First-principles data

When the Tl2Sn2S3(010) surface [C2/c] is calculated with r2SCAN+rVV10, the surface formation energy is 0.32 J/m^2. When K4Al3Si3O12 [P-43n] is calculated with r²SCAN, the bulk modulus B is 55 GPa. We ran r²SCAN on Cu2GaGe [P3m1] and found that its E_f is -0.04 eV per atom. When Mg2Fe2SnGe [P4mm] is calculated with PBEsol, the rigidity modulus is 38 GPa and the Young's modulus of elasticity is 99 GPa.